1. amorphous In-Ga-Zn-O (In:Ga:Zn = 1:1:4), O atom (bonded to 2 In and 2 Zn; 3.44 Å from the defect) at an O vacancy (charge 0; the missing O was bonded to 2 In and 2 Zn; nearest metals In at 1.5 Å, Zn at 1.8 Å, Zn at 2.2 Å, Ga at 3.0 Å and In at 3.1 Å): r²SCAN (remark: such values missed their lab check; a learned potential made the glass) electric quadrupole coupling constant C_Q of the O-17 nucleus -4.11 MHz, electric field gradient asymmetry parameter 0.60
2. GaN(0001) with 75% OH and 25% H2O on the top-layer Ga sites, C atom (in C3H9Si; bonded to 3 H and Si; one of 3 alike) of the adsorbed product of the step O-H* + SiMe3(NMe2) → O-SiMe3* + HNMe2, at a coverage of 0.95/nm²: r²SCAN ΔSCF on r²SCAN+rVV10 geometries (remark: not checked against measurements; the slab has an unscreened polarization field; the surface is metastable, as it has a lower form; the product may have lower forms) initial-state term of the carbon 1s core-level shift (CLS), taking carbon bonded to 3 H and Si in an isolated (CH₃)₃SiN(CH₃)₂ molecule as zero 0.13 eV
3. corundum (Al2O3), Hf_{Al}-Ca_{Al}, charge -1, spin 1/2, about C3 symmetry, nucleus: Al with 6 O at 1.85 to 1.98 Å, 5.12 Å from the atom with the most spin, mean of 3 alike: DD-PBE0 on HSE06 geometries aluminum-27 nuclear quadrupole coupling eQV_zz/h 2.34 MHz, Voronoi spin population of the atom 0.001 electrons
4. alpha-quartz SiO2 (P3221), Mg on Si's site next to interstitial Cu, charge +2, spin 3/2, about C1 symmetry, nucleus: O with 1 Si at 1.62 Å, 1 Mg at 1.91 Å and 1 Cu at 1.92 Å, 3.24 Å from the atom with the most spin: HSE a_iso(¹⁷O) -16.1 MHz, axial component of the ¹⁷O hyperfine tensor, (A∥ − A_iso)/2 -5.21 MHz, Voronoi spin population of the atom 0.094 electrons, net s-electron spin within the atom's projector augmented-wave sphere 0.006 electrons, Np↑ − Np↓ in the atom's PAW sphere 0.081 electrons
5. baddeleyite-type HfO2, Lu_{Hf}-C_{O}, charge +2, spin 1/2, on the O site with 3 Hf at a mean 2.08 Å, about C1 symmetry, nucleus: Lu with 6 O at 2.13 to 2.28 Å and 1 C at 2.65 Å, part of the defect, 2.65 Å from the atom with the most spin: DD-PBE0 on HSE06 geometries Voronoi spin population of the atom 0.000 electrons
6. W (Im-3m, #229), bromine atoms randomly occupying tungsten lattice sites, 3.0 defects per 100 lattice sites: GGA-PBEsol r.m.s. atomic displacement √⟨u²⟩ relative to the lattice sites 0.04 Å, largest principal lattice strain in any cell vs. the perfect crystal at the same volume (±2 points) 0.1 %
7. reaction Rh(C2H4)2(acac)* + H* → Rh(C2H4)2* + Hacac* on Rh(100), Hacac: acetylacetone (enol), acac: acetylacetonate: optB88-vdW//rev-vdW-DF2 (remark: this method puts whole depositions too far uphill) reaction energy relative to isolated adsorbed species, without coadsorbate interactions -0.71 eV
8. OsSi (Pm-3m, #221), suspended 0.44 nm diameter [111]-oriented nanowire, wire stoichiometry Os3Si3, 6 atoms in the 1D unit cell, temperature 300 K, axial current flow: PBEsol on rescaled r²SCAN geometries (remark: not checked against measurements) conductance in the ballistic limit 3.21 G₀, conductance per unit cross-section in the ballistic limit 1.66 ×10¹⁵ S/m², area-normalized ballistic conductance relative to bulk 3.42, (σ/τ)/(σ/τ)_bulk at equal constant τ 1.65, ratio of majority-spin to total ballistic conductance 47 %
9. glassy In2O3, In atom (bonded to 6 O; to 5 O without the defect; 2.68 Å from the defect) at interstitial H (charge -1; as a hydroxyl; nearest metals In at 2.6 Å, In at 2.7 Å, In at 2.7 Å, In at 2.9 Å and In at 2.9 Å): r²SCAN (remark: not checked against measurements; a learned potential made the glass; metals trap two of the electrons, and in HSE06 such forms are almost never as stable as charge +1; includes a lasting rearrangement of the glass; without the cell's charged background, about 0.2 eV higher per unit of positive charge; with the core hole its sign may differ) initial-state ΔBE(In 1s) vs. the In mean in the defect-free film -0.51 eV, In 1s binding energy shift in the initial-state approximation, relative to the same atom without the defect -0.23 eV
10. amorphous In-Ga-Zn-O (In:Ga:Zn = 2:1:3), O atom (bonded to 1 In and 2 Zn at 1.86 to 2.09 Å), quenched, defect-free, sample ID 3: r²SCAN (remark: such values missed their lab check; a learned potential made the glass) electric quadrupole coupling constant C_Q of the O-17 nucleus 3.76 MHz, electric field gradient asymmetry parameter 0.56
11. interstitial O near the Si(111)/SiO2 interface, 5.6 Å from interface 2 in a-SiO2, bonded to 2 Si for q = 0 and to 2 Si for q = -2: HSE (remark: one site in one model; the defect moves or rebonds away from this site) total spin moment in charge state 0 0.00 μB, distance from the O atom to its nearest bonded neighbor, Si, in the 0 charge state 1.601 Å, intrinsic atomic orbital (IAO) partial charge of O in charge state 0 -0.91 e
12. amorphous In-Ga-Zn-O (In:Ga:Zn = 2:1:2), O atom (neighbours Ga at 1.84 Å (which has 4 O), Zn at 1.99 Å (3 O), In at 2.14 Å (5 O); 2.62 Å from the defect) at an O vacancy with one H 2.3 Å away (charge -1; as H on metal; the missing O was bonded to 2 In and 1 Zn; the metals nearest to the vacant site are In at 1.6 Å, In at 1.8 Å, Zn at 2.3 Å, Zn at 2.8 Å and Zn at 3.3 Å): HSE06 on r²SCAN geometries (remark: such values missed their lab check; a learned potential made the glass; metals trap two of the electrons, and in HSE06 such forms are almost never as stable as charge +1) electric quadrupole coupling constant C_Q of the O-17 nucleus 4.89 MHz, electric field gradient asymmetry parameter 0.82
13. ferroelectric LiTaO3, Nb_{Li}: HSE (remark: less sure for a partly filled d or f shell; a charge may not be stable; the host's gap is unsure) acceptor ionization energy (-/0) 4.82 eV, Ec − ε(-/0) 0.61 eV, ε(2-/-) − Ev 4.83 eV, Ec − ε(2-/-) 0.59 eV
14. Ag at the (10-13)[1-210] symmetric tilt grain boundary in hcp Ru, 1.5 solute atoms per nm²: GGA-PBEsol (remark: the same calculation in r2SCAN missed its lab check) energy change on moving the solute from its most stable bulk Ru site to the most stable segregation site (negative if bound) -0.71 eV
15. zinc-blende InP, O_{P}-N_{P}, charge +1, atom: O with 3 In at 2.22 to 2.23 Å, part of the defect: r²SCAN ground-state q_Bader(O) -1.13 e
16. product complex of the gas-phase ligand exchange Hf(N(CH3)2)3Cp + Al(CH3)3 → Hf(N(CH3)2)2(CH3)Cp + Al(N(CH3)2)(CH3)2, singlet state: PBE0-D3(BJ)//ωB97X-D3(BJ) (remark: not checked against measurements) relative enthalpy at 298 K (vs. separated reactants) -123.7 kJ/mol
17. amorphous GaZnO_x (Ga/Zn = 5/1), Ga atom (bonded to 4 O; 3.61 Å from the defect) at an O vacancy with one H 3.9 Å away (charge -1; as H on metal; the missing O was bonded to 2 Ga and 2 Zn; the metals nearest to the vacant site are Ga at 1.4 Å, Ga at 1.7 Å, Ga at 2.1 Å, Ga at 3.0 Å and Ga at 3.6 Å): r²SCAN (remark: not checked against measurements; a learned potential made the glass; metals trap two of the electrons; without the cell's charged background, about 0.2 eV higher per unit of positive charge; with the core hole its sign may differ) initial-state ΔBE(Ga 1s) vs. the Ga mean in the defect-free film 0.01 eV, Ga 1s binding energy shift in the initial-state approximation, relative to the same atom without the defect -0.01 eV
18. WO2Cl2* → WOCl2* + O* on Si-terminated tetragonal WSi2(112) with 14.5 preadsorbed Si atoms/nm², 1.24 nm² of surface per periodic cell: harmonic transition-state theory on RPBE//rev-vdW-DF2 (remark: the surface itself rearranges; the saddle has no imaginary mode on a rigid slab; the search may have missed a lower arrangement of the layer; the saddle is mainly another motion than the bond's breaking; may be too fast, as any rise to the separated fragments isn't counted) log10(k1/s⁻¹), forward step, T = 200 °C 1.7, log10(k1/s⁻¹), forward step, T = 300 °C 3.5, log10(k1/s⁻¹), forward step, T = 400 °C 4.7
19. monoclinic ZrO2 (P21/c), La on Zr's site next to Y on Zr's site, charge -1, spin 1/2, about C1 symmetry, nucleus: O with 3 Zr at 2.14 to 2.25 Å and 1 La at 2.42 Å, 4.44 Å from the atom with the most spin: r²SCAN on HSE06 geometries (remark: this charge is never the stable one) ¹⁷O CQ 0.79 MHz, Voronoi spin population of the atom 0.018 electrons
20. amorphous InZnO_x (In/Zn = 1/5), O atom (bonded to 1 In and 3 Zn; 2.84 Å from the defect) at interstitial H (charge -1; as a hydroxyl; nearest metals Zn at 2.5 Å, Zn at 2.6 Å, Zn at 2.6 Å, Zn at 2.7 Å and In at 2.7 Å): HSE06 on r²SCAN geometries (remark: such values missed their lab check; a learned potential made the glass; it may ionize in a larger cell; metals trap two of the electrons, and in HSE06 such forms are almost never as stable as charge +1; includes a lasting rearrangement of the glass) electric quadrupole coupling constant C_Q of the O-17 nucleus 2.72 MHz
21. aqueous [Ti(H2PO4)2(OH)3(H2O)]⁻, octahedral, singlet, ligand bound by 2 phosphoryl O, protonated at phosphoryl O ×4; ligand, in any protonation state: phosphate: ωB97M-V/SMD//B3LYP-D4 with no outer waters minimum WBI(Ti–O_phosphoryl, ligand) 0.41, max WBI(Ti–O_phosphoryl) to the ligand 0.46, lowest Ti–OH Wiberg bond index 0.72, highest WBI among the Ti–OH bonds 0.99, Wiberg bond order between Ti and coordinated water 0.28
22. amorphous InZnO_x (In/Zn = 1/1), Zn atom (neighbours O at 1.97, 1.99, 2.01 and 2.13 Å; nearest metal Zn at 2.85 Å; 2.23 Å from the defect) at interstitial H (charge +1; as a hydroxyl; nearest metals Zn at 2.2 Å, In at 2.6 Å, In at 2.7 Å, In at 2.7 Å and In at 2.9 Å): r²SCAN (remark: such values missed their lab check; a learned potential made the glass) ⁶⁷Zn quadrupolar coupling constant C_Q 10.4 MHz, electric field gradient asymmetry parameter 0.65
23. ScAl (Pm-3m, #221), site-exchange disorder, S = 0.75, where S = 1 is full order and S = 0 a random alloy, magnetic moments started ferromagnetic: GGA-PBEsol (remark: relaxed without spin) DOS at EF 0.77 states/(eV atom), per-atom energy increase over the pristine crystal 0.094 eV per atom
24. AlN (F-43m, #216), Si substituting for N at an intrinsic stacking fault (ISF) on (111), q = -1: HSE06 on r²SCAN geometries (VASP) (remark: not checked against measurements; uncertain by about 0.02 eV from the potential step across the fault) dopant segregation energy at the site closest to the fault plane, taken from the side of the polar fault with the lower dopant energy, negative values meaning segregation is favored 0.543 eV, minimum segregation energy over sites near the planar fault, for the side of the polar fault on which the defect has the lower energy, negative if bound to the fault 0.096 eV